amorphous InGaO_x (In/Ga = 2/1), O atom (bonded to 4 In; 2.58 Å from the defect) at an O vacancy (charge 0; the missing O was bonded to 2 In and 1 Ga; nearest metals In at 1.7 Å, Ga at 1.9 Å, In at 2.4 Å, In at 3.4 Å and In at 3.4 Å) by LAK on r²SCAN geometries (remark: such values missed their lab check; a learned potential made the glass; it may ionize in a larger cell; the sign means little, as η is near 1) → quadrupole coupling C_Q of ¹⁷O 2.33 MHz
amorphous In-Ga-Zn-O (In:Ga:Zn = 2:3:1), O atom (bonded to 2 Ga and 1 Zn; 3.33 Å from the defect) at an O vacancy (charge 0; the missing O was bonded to 2 Ga and 1 Zn; nearest metals Ga at 1.5 Å, Zn at 1.8 Å, In at 2.5 Å, Ga at 3.0 Å and Zn at 3.2 Å) by LAK on r²SCAN geometries (remark: such values missed their lab check; a learned potential made the glass) → quadrupole coupling C_Q of ¹⁷O 5.34 MHz
amorphous GaZnO_x (Ga/Zn = 5/1), O atom (bonded to 3 Ga at 1.85 to 1.90 Å) (the higher in coupling of 2 such), defect-free, quenched sample 3 by LAK on r²SCAN geometries (remark: such values missed their lab check; a learned potential made the glass) → quadrupole coupling C_Q of ¹⁷O 5.82 MHz